Calculated properties

TiTaW (11-20) (P3m1) (4.5 Å thick) was studied in HSE12s, where its calculated band-gap energy equals 0.00 eV.